With DFT (LDA), we obtain for a neutral Zr-on-Ti antisite (site 3 of 5) in ordered Zr0.25Ti0.75Si0.875Ge0.125 in Cm (32-atom cell, chemical potentials of the pure elements) (remark: doubtful: it includes the strain energy of another functional's geometry) a formation enthalpy of -0.49 eV.

With DFT (r2SCAN), we obtain for a neutral vacancy on the Sb sublattice in Pt2BiSb in P-6m2 (32-atom cell, chemical potentials of the pure elements) a formation enthalpy of 1.55 eV.

Calculations on a neutral vacancy on the Ga sublattice in Ag4GaSn in C2/m (24-atom cell, chemical potentials of the pure elements) with DFT-PBEsol yield a formation enthalpy of 1.03 eV.

With r2SCAN+SOC, we obtain for a neutral vacancy on the Sn sublattice (site 1 of 4) in MgLa2Sn9 in P4/mmm (24-atom cell, chemical potentials of the pure elements) (remark: doubtful: it includes the strain energy of another functional's geometry) a formation enthalpy of 0.15 eV.

With rVV10, we obtain for a neutral vacancy on the S sublattice (site 1 of 5) in WMo2S5Te in P3m1 (36-atom cell, chemical potentials of the pure elements) a formation enthalpy of 3.11 eV.

Calculations on a neutral Pt interstitial in Pt7PdGe2Si6 in Pm (32-atom cell, from the pure elements) with DFT-PBEsol yield a formation enthalpy of 1.44 eV.

Calculations on a neutral Sr-on-Ba antisite in ordered Ba0.5Sr0.5Zn in P4/mmm (32-atom cell, chemical potentials of the pure elements) with r2SCAN+D4+SOC yield a formation enthalpy of 0.02 eV.

With hybrid DFT (HSE06), we obtain for a neutral Ca-on-Sn antisite in Ba4CaSn3O12 in Im-3m (40-atom cell, chemical potentials of the pure elements) (remark: doubtful: it includes the strain energy of another functional's geometry) a formation enthalpy of 3.97 eV.

With r2SCAN+D3(BJ)-ATM, we obtain for a neutral As interstitial in ordered GaAs0.125Sb0.875 in Amm2 (32-atom cell, chemical potentials of the pure elements) (remark: doubtful: it includes the strain energy of another functional's geometry) a formation enthalpy of 2.47 eV.

Calculations on a neutral Sc-on-Hf antisite (site 2 of 2) in Sc2Hf3NbN6 in C2/m (36-atom cell, chemical potentials of the pure elements) with DFT-PBEsol yield a formation enthalpy of -0.58 eV.

Calculations on a neutral Hg vacancy in Na2HgBr4 in Cmmm (28-atom cell, from the pure elements) with hybrid DFT (HSE06) (remark: doubtful: it includes the strain energy of another functional's geometry) yield a formation enthalpy of 3.93 eV.

With PET-MAD-S 1.6 (machine-learned potential), we obtain for a neutral vacancy on the Rh sublattice in LiRhGa2 in Fm-3m (64-atom cell, chemical potentials of the pure elements) a formation enthalpy of 1.82 eV.

With N12, we obtain for a neutral Ca vacancy (20-fold site) in Ca3Ag2Zn7 in C2/m (36-atom cell, from the pure elements) (remark: doubtful: it includes the strain energy of another functional's geometry) a formation enthalpy of 2.67 eV.

Calculations on a neutral Te interstitial in SnGe5Te6 in Pm (24-atom cell, chemical potentials of the pure elements) with SOGGA11 (remark: doubtful: it includes the strain energy of another functional's geometry) yield a formation enthalpy of 1.28 eV.

Calculations on a neutral vacancy on the Pd sublattice (12-fold site) in Pd5SnSe in P4/mmm (28-atom cell, chemical potentials of the pure elements) with r2SCAN+rVV10 (remark: doubtful: it includes the strain energy of another functional's geometry) yield a formation enthalpy of 1.13 eV.

Calculations on a neutral vacancy on the Mg sublattice in CaMgZn2Al2 in P-3m1 (36-atom cell, chemical potentials of the pure elements) with hybrid DFT (HSE06) (remark: doubtful: it includes the strain energy of another functional's geometry) yield a formation enthalpy of 1.08 eV.

With DFT (r2SCAN), we obtain for a neutral vacancy on the Cd sublattice (site 1 of 2) in ordered Cd0.4Hg0.4Zn0.2S in Cm (50-atom cell, chemical potentials of the pure elements) (remark: doubtful) a formation enthalpy of 4.01 eV.

With MACE-MPA-0 (machine-learned potential), we obtain for a neutral S-on-Cd antisite (site 5 of 6) in ordered CdS0.875Se0.125 in Pmm2 (32-atom cell, chemical potentials of the pure elements) a formation enthalpy of 2.88 eV.

With DFT (r2SCAN), we obtain for a neutral vacancy on the O sublattice (site 3 of 4) in KB2TaO6 in Pmn2_1 (40-atom cell, chemical potentials of the pure elements) a formation enthalpy of 6.01 eV.

With hybrid DFT (HSE06), we obtain for a neutral Cu interstitial in CuAsSe in Pnma (24-atom cell, chemical potentials of the pure elements) (remark: doubtful: it includes the strain energy of another functional's geometry) a formation enthalpy of 1.19 eV.

With SG4, we obtain for a neutral Zn-on-Cd antisite (next to 4 S) in Cd2Zn5S6Se in R3m (42-atom cell, chemical potentials of the pure elements) a formation enthalpy of -0.53 eV.

With BEEF-vdW, we obtain for a neutral Li-on-Sb antisite in Rb2Li4SbBi in Pmm2 (32-atom cell, chemical potentials of the pure elements) (remark: doubtful: it includes the strain energy of another functional's geometry) a formation enthalpy of 3.77 eV.

With DFT (r2SCAN), we obtain for a neutral Br vacancy in Cs2PtCl2Br2 in Pmm2 (28-atom cell, from the pure elements) a formation enthalpy of 2.72 eV.

Calculations on a neutral H interstitial defect in Fr2CdSe2 in Ibam (30-atom cell, chemical potentials of the pure elements) with r2SCAN+D3(BJ)-ATM (remark: doubtful: it includes the strain energy of another functional's geometry) yield a formation enthalpy of 2.03 eV.